Simulation summary

1. HfPdCuIn (space group F-43m), (110) facet, 13.6 Å slab: HSE06 (remark: doubtful: it includes the strain energy of another functional's geometry) surface energy γ 1.65 J/m²
2. FePt3Ga (space group C2/c), (100) surface, 6.5 Å film: HISS (remark: doubtful: it includes the strain energy of another functional's geometry) surface energy γ 1.48 J/m²
3. Hf6PtP2 (space group P-62m), (10-10) facet, 19.0 Å slab: HSE06 (remark: doubtful: it includes the strain energy of another functional's geometry) surface energy γ 1.70 J/m²
4. Sc2Ga3AlN6 (space group C2/m), (100) facet, 9.1 Å slab: HSE06 surface energy γ 2.21 J/m²
5. CoNiCuAl (space group F-43m), (110) facet, 6.0 Å slab: r2SCAN (remark: doubtful: it includes the strain energy of another functional's geometry) surface energy γ 1.88 J/m²
6. Ti6CBi2 (space group I4/mmm), (101) facet, 4.8 Å slab: PBEsol surface energy γ 1.31 J/m²
7. Ti3MoCu2 (space group P4/mmm), (110) facet, 8.9 Å slab: r2SCAN+SOC surface energy γ 2.08 J/m²
8. MnFe2Ni3 (space group Amm2), (010) facet, 6.9 Å slab: PET-OMat-S (machine-learned potential) surface energy γ 2.29 J/m²
9. V4MoPt5 (space group P4/mmm), (110) facet, 7.6 Å slab: CHGNet 0.3.0 (machine-learned potential) surface energy γ 1.11 J/m²
10. Y5ZrN6 (space group C2/m), (010) facet, 10.2 Å slab: HSE06 (remark: doubtful: it includes the strain energy of another functional's geometry) surface energy γ 2.12 J/m²
11. HfPd5In4 (space group P4/mmm), (110) facet, 7.0 Å slab: r2SCAN+SOC (remark: doubtful: it includes the strain energy of another functional's geometry) surface energy γ 0.99 J/m²
12. ZrPdAg (space group P6_3/mmc), (11-20) facet, 9.4 Å slab: r2SCAN+SOC (remark: doubtful: it includes the strain energy of another functional's geometry) surface energy γ 1.48 J/m²
13. Hf2TaGe6 (space group C222), (001) facet, 13.8 Å slab: PBEsol surface energy γ 1.79 J/m²
14. Ta2Mo (space group C2/m), (100) facet, 4.0 Å slab: HSEsol (remark: doubtful: it includes the strain energy of another functional's geometry) surface energy γ 3.37 J/m²
15. Hf2Nb2CN2 (space group Imm2), (010) facet, 11.1 Å slab: HSE06 (remark: doubtful: it includes the strain energy of another functional's geometry) surface energy γ 1.78 J/m²
16. RhAg3Zn4 (space group P4/mmm), (110) facet, 10.8 Å slab: PET-MAD-S 1.6 (machine-learned potential) surface energy γ 1.18 J/m²